Computed values

Formula & Symmetry & Case & Theory & Remark & Result \\
\hline
outward migration of nitrogen at the Si/Ti-terminated (0001) surface of Ti5Si3 & - & 2.1 N atoms/nm², from its most stable site up to 2.15 Å deep to that on the surface & BEEF-vdW on rescaled rev-vdW-DF2 geometries & not checked against measurements & overall ΔE‡ (no ZPE correction) 2.12 eV \\
clean (100)-oriented tungsten surface & - & one impact of a neutral 25 eV He atom, incident along the normal, on a line that passes 0.90 Å from W at the top and 1.31 Å from W 1.5 Å below the top, slab at 0 K & r²SCAN molecular dynamics & one trajectory, not a mean & maximum depth d_max of He below the topmost host atom (negative above it) 6.66 Å; minimum over time of the distance from the projectile to the nearest W atom 1.06 Å; max. recoil energy (target W atoms) 1.75 eV \\
Ga2O3 with an amorphous structure & - & O atom (bonded to 3 Ga at 1.83 to 1.98 Å) (the lower in coupling of 2 such), defect-free, quenched sample 8 & HSE06 on r²SCAN geometries & such values missed their lab check; a learned potential made the glass & nuclear quadrupole coupling constant C_Q of ¹⁷O 4.45 MHz \\
inward diffusion of F at the Si-terminated ZrSi2(021) surface & - & axes c < a < b, the most weakly bound atom of an adsorbed layer of 9.8 F atoms/nm² (6 per cell), with the others left on the surface, from its most stable site up to 2.58 Å deep to that 2.58 to 5.16 Å deep & RPBE + harmonic transition-state theory on rescaled rev-vdW-DF2 geometries and vibrations & not checked against measurements; metastable, as a structure with a displaced host atom lies lower; the saddle leads to a state with another adatom moved & log₁₀ rate constant (s⁻¹) at 200 °C 5.9; log₁₀ rate constant (s⁻¹) at 300 °C 7.2; log₁₀ rate constant (s⁻¹) at 400 °C 8.0 \\
a 4-layer stack of GaS in AbbA BaaB AbbA BaaB stacking & - & sites lettered from the bottom, anions in capitals & r²SCAN+rVV10 & - & a (fixed at the monolayer value) 3.576 Å \\
a single Al adatom on monolayer WSe2 under 3% of biaxial tension & - & - & transition-state theory on r²SCAN+rVV10 & this method missed its lab check on barriers; may depend on the cell and k-mesh & hopping rate per path in the easiest direction at 25 °C 1.3e+07 s⁻¹; hopping rate per path in the easiest direction at 100 °C 1.7e+08 s⁻¹; hopping rate per path in the easiest direction at 250 °C 3.3e+09 s⁻¹; hopping rate per path in the easiest direction at 400 °C 1.7e+10 s⁻¹ \\
hydroxylated α-Al2O3(0001) termination with 15.3 μ-OH/nm² & - & Hf atom (in a molecule with no bond to the surface; bonded to 4 N) of intact adsorbed Hf(NEtMe)4, coverage 0.73 per nm² & HSE06 ΔSCF on r²SCAN+rVV10 geometries & its lab check passed, but had no case like this; its calibration, in a metal, may not carry over; less sure for a transition metal in a compound & Hf 4f7/2 binding energy (referenced to the vacuum level of the adsorbate-free surface, calibrated to one measured line) 19.82 eV \\
atomic Al adsorbed on Al/Rh-terminated RhAl(110) precovered with 5.9 P per nm² & - & 1.01 nm² cell & rev-vdW-DF2 & the surface itself rearranges & net Bader charge of the adsorbate 1.81 e; work function shift upon adsorption -0.10 eV; maximum harmonic vibrational wavenumber of the adsorbate 313 cm⁻¹ \\
Cd single atom on pristine 1T-phase HfS2 monolayer, free-standing & - & where it lands & r²SCAN+rVV10 & this method missed its lab check & magnitude of z relative to the sheet midplane 4.01 Å \\
wurtzite CdSe & - & Ni-for-Cd substitution, in the growth that favours it most, with chemical potentials relative to the elements of 0 eV for Ni and -0.7 eV for Cd & r²SCAN+rVV10 with HSE06 band edges & the defect may not keep this charge in a larger cell; not checked against measurements & defect formation energy of the +2 charge state for EF at the valence band edge 1.22 eV \\
single Ca atom on freestanding 1H-MoSe2 monolayer with two adjacent Se column vacancies (four Se atoms missing) & - & where it lands, in a periodic sheet of 77 atoms & HSE06+rVV10 on r²SCAN+rVV10 geometries & - & E_HOMO vs. vacuum level on the side with the atom -5.13 eV; LUMO energy relative to the vacuum level on the atom's side -4.14 eV \\
amorphous In-Ga-Zn oxide (In:Ga:Zn = 2:1:2) & - & O atom (bonded to 3 In and 1 Zn; 3.17 Å from the defect) at an O vacancy (charge +2; the missing O was bonded to 2 In and 1 Zn; nearest metals In at 2.2 Å, In at 2.3 Å, Zn at 2.5 Å, Zn at 2.9 Å and Ga at 3.5 Å) & r²SCAN & such values missed their lab check; a learned potential made the glass & nuclear quadrupole coupling constant C_Q of ¹⁷O 2.35 MHz; electric field gradient asymmetry parameter 0.83 \\
dissociation of adsorbed Si3H8 into adsorbed SiH3SiHSiH3 and H on the Ni-covered, Si-terminated NiSi2(111) surface (15.6 Ni nm⁻²) & - & 1.15 nm² cell & harmonic transition-state theory on optB88-vdW//rev-vdW-DF2 & the same calculation in rev-vdW-DF2 missed its lab check on clean surfaces' barriers; the surface itself rearranges; an adsorbate has partly split; an adsorbed state may be short-lived; the barrier may be far too high, as the path may not begin at the reactant's lowest pose & common logarithm of the rate constant of the back reaction in s⁻¹ per site, at 300 °C and unit coverages 13.1 \\
bare Ti(0001) & - & surface Ti atom (bonded to 10 Ti, and to C, O and Co of the adsorbate; 0.3 Å below the adsorbate-free surface's top heavy atom) beside the adsorbed product of the step CoCp(CO)2 → Co(C5H5)(CO)* + CO*, coverage 0.84 per nm² & RPBE ΔSCF on r²SCAN+rVV10 geometries & its lab check passed, but had no case like this; the product may have lower forms & BE(Ti 2p3/2) relative to the Fermi edge with single-line experimental calibration 453.56 eV; Ti 2p3/2 relative binding energy (substrate line set to zero) -0.17 eV \\
monoclinic ZrO2 & P21/c & Cl on O's site next to Ga on Zr's site, charge -1, spin 1/2, on the O site with 3 Zr at a mean 2.09 Å, about C1 symmetry, nucleus: Zr with 7 O at 2.05 to 2.30 Å, 3.29 Å from the atom with the most spin & HSE & hardly checked against measurements for such a metal; this charge is never the stable one; the orbital term is left out, and may be large; the isotropic part lacks core polarization & ⁹¹Zr anisotropic hyperfine coupling constant b (A∥ = a + 2b) -1.14 MHz \\
zero-bias junction of FE ZrO2(001) (Pca2_1) with Ti-terminated TiN(111) on both sides & - & 8 cation planes thick, rock-salt TiN strained to fit the film, abrupt single-domain model, polarization counted from cubic fluorite, with 1/2 O removed and 1/2 F added for each outermost cation at its top interface, polarized away from the top interface, planes counted from the interface that the polarization points away from & r²SCAN+rVV10 & not checked against measurements & DOS at the Fermi level in cation layer 1 0.23 per eV per cation; DOS at the Fermi level in cation layer 2 0.021 per eV per cation; DOS at the Fermi level in cation layer 3 0.0024 per eV per cation; DOS at the Fermi level in cation layer 4 0.0018 per eV per cation; DOS at the Fermi level in cation layer 5 0.0065 per eV per cation; DOS at the Fermi level in cation layer 6 0.065 per eV per cation \\